DFT results

According to HSE06, a gallium vacancy near the interface of HfO2 with the (0001) surface of GaN (4.2 Å into the GaN from interface 2, the N face, (000-1), of GaN against HfO2, at a site bonded to 4 N) (remark: one site in one model; a metastable level; the defect moves or rebonds away from this site; includes a wider rearrangement of the stack; this method missed its lab check; includes rebonding) has a defect level above the GaN VBM for a change of charge from +3 to +2 with atoms frozen in the initial-state geometry of 2.81 eV, an E_relax after vertical transition (+3 → +2) of 1.16 eV, a defect level above the GaN VBM for a change of charge from +2 to +3 with atoms frozen in the initial-state geometry of 0.10 eV, an E_relax after vertical transition (+2 → +3) of 1.55 eV and a ΔQ (+3/+2) of 19.9 amu^½ Å.
At the HSE06 level, V_Ga close to the coherent Al0.25Ga0.75N/GaN(0001) heterointerface, Al0.25Ga0.75N strained to GaN (4.2 Å into the GaN from interface 2, the N face, (000-1), of GaN against Al0.25Ga0.75N, at a site bonded to 4 N) (remark: one site in one model; this method missed its lab check) shows a defect level above the GaN VBM for a change of charge from 0 to -1 with atoms frozen in the initial-state geometry of 1.84 eV, an E_relax after vertical transition (0 → -1) of 0.45 eV, a defect level above the GaN VBM for a change of charge from -1 to 0 with atoms frozen in the initial-state geometry of 0.92 eV, an E_relax after vertical transition (-1 → 0) of 0.47 eV and a ΔQ (0/-1) of 1.7 amu^½ Å.